Compound	Symmetry	System	measured	Method	BTE-predicted c-direction phonon thermal conductivity κph at 300 K in HSE06 [W/(m K)]
BaTe₂ (barium ditelluride)	I4/mcm, #140	temperature: 300	-	DFT-HSE06	1.29
CdAg₂GeTe₂Se₂	C2, #5	temperature: 300	-	DFT-HSE06	1.04
SnRu	P2₁3, #198	temperature: 300	-	DFT-HSE06	7.41
monticellite (calcium magnesium orthosilicate)	Pnma, #62	temperature: 300	thermal conductivity 3.19 W/(m K) (monticellite, 298 K)	DFT-HSE06	6.69
wurtz-kesterite ZnAg₂SiS₄	-	temperature: 300	-	DFT-HSE06	0.85
Ho₂SeS₂	Fddd, #70	temperature: 300	-	DFT-HSE06	2.94
ZnCd₂MgSe₄	I-4, #82	temperature: 300	-	DFT-HSE06	5.67
Rh₂TeO₆	Pnnm, #58	temperature: 300	-	DFT-HSE06	41.72